formula & symmetry & method & result & experimental value \\
\hline
Ce3InN & Pm-3m & r2SCAN meta-GGA & calculated band gap 0.00 eV & - \\
BiInS3 & R3m & r2SCAN meta-GGA & electron mass in the lightest direction 0.32 mₑ; electron mass in the heaviest direction 0.99 mₑ; density-of-states mass of the electrons 0.43 mₑ; electrons' distance to the next band at their edge 0.83 eV; electrons' least distance to the next band, among the states near their edge 0.72 eV; hole mass in the lightest direction 0.98 mₑ & - \\
InSiH2Cl & P21/m & r2SCAN+rVV10 & density 2.81 g/cm³; energy above competing phases 52 meV/atom; cohesive energy 3.04 eV/atom & - \\
fluorite-type nickel disilicide & - & r2SCAN meta-GGA & density 4.89 g/cm³; energy above competing phases -30 meV/atom; cohesive energy 5.01 eV/atom; states at Fermi level 0.27 per eV per atom & density = 4.8 g/cm³ (cubic, calculated from X-ray lattice constants) \\
orthorhombic calcium dihydride & - & the Bethe-Salpeter equation (on r2SCAN's bands) & binding energy of the lowest singlet exciton by the Bethe-Salpeter equation 0.765 eV; height of the first bright exciton above the lowest singlet 0.000 meV; separation of the lowest singlet from the first that isn't dark 0.000 meV; total oscillator strength of the first bright exciton 8.00 per nm³; best-polarised oscillator strength of the first bright exciton 24.0 per nm³; height of the lowest singlet exciton above the lowest triplet 178.0 meV & - \\
Rh$_{4}$SrRbAs$_{4}$ & Cmmm, no. 65 & r2SCAN meta-GGA & formation energy -0.77 eV/atom & - \\
AlNaTe$_{2}$ & I4/mcm, no. 140 & r2SCAN meta-GGA & formation energy -0.83 eV/atom & - \\
TlGe2IBr4 & I4/mcm & an optimally tuned hybrid (PBE-based, with a spin-orbit correction) & calculated excess of the least direct gap over the band gap, by the optimally tuned hybrid 0.03 eV & - \\